Within r²SCAN, ordered Sn0.2Ge0.8 [R3m, #160] is found to have a cell parameter a of 4.148 Å, a c-axis length of 50.83 Å, a density ρ of 5.384 g/cm³, a mean distance to the closest neighbouring atom of 2.505 Å, a shortest Sn–neighbor distance in the first coordination shell of 2.585 Å and a longest Sn bond length in the first coordination shell of 2.654 Å.
Rb2SeF4Br2 [I4/mmm, #139] was studied in DFT-LDA (remark: doubtful), where its electron band mass equals 0.42 m_0.
MgZn4SeTe4 [Imm2] was studied in GGA-PBEsol, where its wavenumber of the lowest-lying optical phonon at the Brillouin zone centre (negative if imaginary) equals 35.52 cm-1.
Within GGA-PBEsol, FePd [I41/amd, #141] (+0.5% equibiaxial strain in (001)) (remark: without LO-TO splitting) is found to have a highest optical phonon frequency at Γ of 229 cm-1.
Zn3SeTe2 [I-4m2] was studied in PET-MAD-S 1.6+D3(BJ) (machine-learned potential), where its enthalpy of formation equals -0.65 eV per atom.
Within RPA@r2SCAN, MgZrN2 [I41/amd, #141] is found to have an enthalpy of formation of -1.53 eV per atom.
K2NiF4-type Ca2SiO4 [I4/mmm, #139] was studied in optB86b-vdW (remark: without LO-TO splitting), where its highest optical phonon frequency at Γ equals 735 cm-1.
Within WC, CaNiN [P42/mmc, #131] (remark: without LO-TO splitting) is found to have a highest optical phonon frequency at Γ of 876 cm-1.